DFT results

Formula	Space group	Case	Method	Enthalpy of formation [eV/atom]
RhLiZnGa	P-1	2 + 2 superlattice	GGA-PBEsol	-0.4
IrCd2Sn2	Aea2	1 + 1 superlattice	GGA-PBEsol	0.0
LuScNAs	No. 11	2 + 2 superlattice	r²SCAN	-1.6
Y4GePTe2	No. 65	-	r²SCAN	-1.5